DFT results

B2 RhAl (space group Pm-3m), Co substituting for Rh, 1 in 16 by DFT (LDA) → density of states within about 0.4 eV of the Fermi energy 0.353 states/eV per atom
WC-type niobium nitride (space group #187), As dopant on a Nb site, sublattice concentration 1/18 by BEEF-vdW → density of states within about 0.4 eV of the Fermi energy 0.146 states/eV per atom
Zn<sub>3</sub>CuSc<sub>3</sub>Si<sub>2</sub> (space group #157), In dopant on a Si site, sublattice concentration 1/6 by DFT-PBEsol → density of states within about 0.4 eV of the Fermi energy 0.339 states/eV per atom
SnGe (space group #8), neutral interstitial Li, supercell size: 36 atoms by DFT-PBEsol → density of states within about 0.4 eV of the Fermi energy 0.160 states/eV per atom
CrNb<sub>3</sub> (space group #225), Mn dopant on a Cr site, sublattice concentration 1/8 by M11-L → density of states within about 0.4 eV of the Fermi energy 1.248 states/eV per atom
W<sub>3</sub>TaS<sub>5</sub>Se<sub>3</sub> (space group #8), neutral S on the Se site (site 1 of 3), supercell size: 24 atoms by MS-PBEl → density of states within about 0.4 eV of the Fermi energy 0.255 states/eV per atom
La<sub>4</sub>CaTe<sub>5</sub> (space group #87), neutral interstitial C, supercell size: 30 atoms by DFT-PBEsol → density of states within about 0.4 eV of the Fermi energy 0.490 states/eV per atom
Nb9AlB17 (space group C2/m), far pair by DFT-HSE06 → density of states within about 0.4 eV of the Fermi energy 0.292 states/eV per atom
PbAl<sub>7</sub>Ir<sub>4</sub>Ta<sub>4</sub> (space group #12), two widely spaced dopants by HSEsol → density of states within about 0.4 eV of the Fermi energy 0.260 states/eV per atom
CuAg<sub>2</sub>SbS<sub>4</sub> (space group #121), I dopant on a S site, sublattice concentration 1/16 by DFT (LDA) → density of states within about 0.4 eV of the Fermi energy 0.348 states/eV per atom
RuTiBa<sub>2</sub>O<sub>6</sub> (space group #139), neutral missing O atom, supercell size: 30 atoms by BLYP → density of states within about 0.4 eV of the Fermi energy 0.344 states/eV per atom, spin polarization ratio near the Fermi energy -52.48 %, cell spin magnetic moment 5.999 μB, maximum local spin moment 1.973 μB
CoYGe (space group #129), neutral Co on the Y site, supercell size: 24 atoms by DFT-r2SCAN → density of states within about 0.4 eV of the Fermi energy 0.669 states/eV per atom, spin polarization ratio near the Fermi energy 0.97 %, cell spin magnetic moment 5.523 μB, maximum local spin moment 2.104 μB
Ti<sub>5</sub>Zr<sub>3</sub>PN<sub>7</sub> (space group #21), dopant pair: middle by DFT-r2SCAN → density of states within about 0.4 eV of the Fermi energy 0.461 states/eV per atom
In<sub>2</sub>YBa (space group #123), neutral Y on the In site, supercell size: 32 atoms by rev-vdW-DF2 → density of states within about 0.4 eV of the Fermi energy 0.820 states/eV per atom
GaPd<sub>14</sub>Cr (space group #123) by DFT-r2SCAN → density of states within about 0.4 eV of the Fermi energy 1.181 states/eV per atom, spin polarization ratio near the Fermi energy 21.71 %, maximum local spin moment 3.406 μB
CuPdLaCa (space group #216), neutral missing Ca atom, supercell size: 32 atoms by r2SCAN+SOC → density of states within about 0.4 eV of the Fermi energy 0.635 states/eV per atom
In<sub>7</sub>Pd<sub>3</sub> (space group #229) by r2SCAN+D3(BJ) → density of states within about 0.4 eV of the Fermi energy 0.211 states/eV per atom
Ag<sub>2</sub>K (space group #194), Hf dopant on a K site, sublattice concentration 1/12 by DFT-HSE06 → density of states within about 0.4 eV of the Fermi energy 0.331 states/eV per atom
Sc4BiSb2 (space group I-42d), neutral Sc vacancy, 28-atom cell by SOGGA → density of states within about 0.4 eV of the Fermi energy 0.894 states/eV per atom
VW<sub>3</sub>S<sub>7</sub>Se (space group #156) by DFT-r2SCAN → density of states within about 0.4 eV of the Fermi energy 0.117 states/eV per atom, spin polarization ratio near the Fermi energy -44.60 %, maximum local spin moment 0.925 μB
Ti3Mn8Ga (space group P3m1) by vdW-DF-cx → density of states within about 0.4 eV of the Fermi energy 1.153 states/eV per atom
CuAuSrGe<sub>2</sub> (space group #119) by optB88-vdW → density of states within about 0.4 eV of the Fermi energy 0.324 states/eV per atom
CuAuPt<sub>4</sub>Co<sub>2</sub> (space group #99), Fe dopant on a Co site (site 2 of 2), 12.5% Fe doping by DFT-PBEsol → density of states within about 0.4 eV of the Fermi energy 0.954 states/eV per atom, spin polarization ratio near the Fermi energy -34.53 %, cell spin magnetic moment 20.85 μB, maximum local spin moment 3.050 μB
Sn<sub>3</sub>Ge<sub>4</sub>Si<sub>5</sub> (space group #8) by SCAN → density of states within about 0.4 eV of the Fermi energy 0.084 states/eV per atom